First-principles data

Calculations on Pmn21-HfO$_2$ (polar orthorhombic) as a freestanding (010) slab 4 cation layers thick (Miller indices referred to a 3.4 × 5.1 × 3.8 Å cell, clean surface) with HSE06 on r2SCAN+rVV10 geometries (remark: not checked against measurements; the k-mesh can miss a band edge) yield a bulk-referenced electron affinity (average of the two surfaces) of 3.24 eV. With HSE06 on r2SCAN+rVV10 geometries, we obtain for a slab model of the monoclinic ZrO$_2$ (011) surface (P21/c, free-standing, 8 cation layers) (clean slab with optimized in-plane lattice vectors, areas as cleaved) (remark: not checked against measurements; the k-mesh can miss a band edge) a bulk-referenced electron affinity (average of the two surfaces) of 1.89 eV. Calculations on a free-standing (111) film of 5 cation layers cut from polar orthorhombic (Pca21) Hf0.5Zr0.5O2 (polar axis c, Hf and Zr in alternate planes, with 2 × (OH⁻ added on the positive face and H⁺ added on the negative face) per 45 Å² cell) with r2SCAN+rVV10 (remark: not checked against measurements; it may have no barrier to the lower form; sensitive to the arrangement of H; only metastable; the k-mesh can miss a band edge) yield a bulk-referenced electron affinity (positive polarization face) of 1.21 eV and a bulk-referenced electron affinity (negative polarization face) of 0.93 eV. With one-shot HSE06 on r2SCAN+rVV10 orbitals and geometries, we obtain for anatase TiO$_2$ (001) (bulk I41/amd, free-standing slab, 6 cation layers) (2×2 lateral supercell (A = 57 Å²), top and bottom surfaces each carrying 1 H$_2$O) (remark: not checked against measurements; sensitive to the arrangement of H; one-shot gaps come out too wide in this compound; the k-mesh can miss a band edge) a depth of the conduction band minimum below the vacuum level, averaged over both faces of 3.64 eV and a theoretical VBM–CBM gap (counting any surface states) of 4.04 eV.